Q: What does r2SCAN+rVV10 give for TiClF3 (space group P63/m)?
A: The shear elastic modulus is 19 GPa and the modulus of elasticity in tension is 45 GPa.

Task: estimate the PBE result for PrSiB3 (space group Cmmm).
Answer: shear elastic modulus 95 GPa and modulus of elasticity in tension 232 GPa

Q: What does r2SCAN give for tetragonal GdAgSb2 (space group P4/nmm)?
A: The shear elastic modulus is 35 GPa and the modulus of elasticity in tension is 90 GPa.

Task: estimate the r2SCAN result for cubic Ba2CeTaO6 (space group Fm-3m).
Answer: shear elastic modulus 59 GPa and modulus of elasticity in tension 155 GPa

Task: estimate the r2SCAN result for cubic Ta3VC4 (space group Pm-3m).
Answer: shear elastic modulus 232 GPa and modulus of elasticity in tension 560 GPa

Q: What does r2SCAN give for monoclinic AlBO3 (space group C2/c)?
A: The shear elastic modulus is 190.6 GPa and the modulus of elasticity in tension is 461 GPa.

Task: estimate the PBE result for cubic EuMg (space group Pm-3m).
Answer: shear elastic modulus 17 GPa and modulus of elasticity in tension 41 GPa

Q: What does r2SCAN give for rhombohedral NaSiH3 (space group R3m)?
A: The shear elastic modulus is 2.6 GPa and the modulus of elasticity in tension is 7 GPa.

Task: estimate the r2SCAN result for hexagonal La2AuZn2Si (space group P-6m2).
Answer: shear elastic modulus 26 GPa and modulus of elasticity in tension 71 GPa

Q: What does r2SCAN+rVV10 give for orthorhombic LiHo(CN2)2 (space group Pbcn)?
A: The shear elastic modulus is 13 GPa and the modulus of elasticity in tension is 37 GPa.

Q: What does r2SCAN give for LaAu4Sb2 (space group R-3m)?
A: The shear elastic modulus is 8 GPa and the modulus of elasticity in tension is 22 GPa.

Task: estimate the PBE result for tetragonal TaPt2 (space group I4/mmm) (spin polarization neglected).
Answer: shear elastic modulus 74 GPa and modulus of elasticity in tension 202 GPa

Q: What does r2SCAN give for Li2BeSiO4 (space group C2221)?
A: The shear elastic modulus is 69.8 GPa and the modulus of elasticity in tension is 174 GPa.

Q: What does r2SCAN give for orthorhombic Ti3SiC4 (space group Immm)?
A: The shear elastic modulus is 160 GPa and the modulus of elasticity in tension is 397 GPa.

Task: estimate the r2SCAN result for rhombohedral Al(HF2)F2 (space group R3).
Answer: shear elastic modulus 27 GPa and modulus of elasticity in tension 63 GPa

Q: What does r2SCAN give for cubic Cs2KRuF6 (space group Fm-3m)?
A: The shear elastic modulus is 19 GPa and the modulus of elasticity in tension is 48 GPa.

Task: estimate the r2SCAN result for hexagonal ScNiAl (space group P-62m) (spin polarization neglected).
Answer: shear elastic modulus 40 GPa and modulus of elasticity in tension 108 GPa

Q: What does r2SCAN+rVV10 give for orthorhombic ordered ThSe1.5S0.5 (space group Pmn21)?
A: The shear elastic modulus is 38.5 GPa and the modulus of elasticity in tension is 102 GPa.

Task: estimate the r2SCAN result for cubic Cs3AlBrCl5 (space group F-43m).
Answer: shear elastic modulus 7 GPa and modulus of elasticity in tension 19 GPa

Task: estimate the PBE result for hexagonal ScGa2 (space group P6/mmm).
Answer: shear elastic modulus 48.8 GPa and modulus of elasticity in tension 122 GPa

Task: estimate the r2SCAN result for MoNiSi (space group Pnma).
Answer: shear elastic modulus 101 GPa and modulus of elasticity in tension 266 GPa

Q: What does r2SCAN give for rhombohedral HoGa3 (space group R-3m)?
A: The shear elastic modulus is 47 GPa and the modulus of elasticity in tension is 118 GPa.

Task: estimate the r2SCAN result for hexagonal PtBe (space group P63/mmc).
Answer: shear elastic modulus 76 GPa and modulus of elasticity in tension 202 GPa

Q: What does PBE give for Mo2Ni3Ga2B2 (space group Cmmm)?
A: The shear elastic modulus is 89 GPa and the modulus of elasticity in tension is 232 GPa.

Q: What does r2SCAN give for PON (space group I212121) (no spin)?
A: The shear elastic modulus is 60 GPa and the modulus of elasticity in tension is 133 GPa.

Q: What does r2SCAN+rVV10 give for K3Au3Bi2 (space group P63mc)?
A: The shear elastic modulus is 4 GPa and the modulus of elasticity in tension is 11 GPa.

Q: What does r2SCAN give for orthorhombic CaRuAl2 (space group Cmcm)?
A: The shear elastic modulus is 30 GPa and the modulus of elasticity in tension is 76 GPa.

Q: What does r2SCAN give for hexagonal BaAgAs (space group P63/mmc)?
A: The shear elastic modulus is 33 GPa and the modulus of elasticity in tension is 80 GPa.

Task: estimate the r2SCAN result for cubic ThAl2 (space group Fd-3m).
Answer: shear elastic modulus 56 GPa and modulus of elasticity in tension 139 GPa

Task: estimate the r2SCAN result for orthorhombic UO2Cl2 (space group Pnma).
Answer: shear elastic modulus 17 GPa and modulus of elasticity in tension 43 GPa

Task: estimate the r2SCAN result for Cs2TlAgF6 (space group Fm-3m).
Answer: shear elastic modulus 15 GPa and modulus of elasticity in tension 42 GPa

Task: estimate the r2SCAN result for ReNiP (space group Pnma).
Answer: shear elastic modulus 100 GPa and modulus of elasticity in tension 266 GPa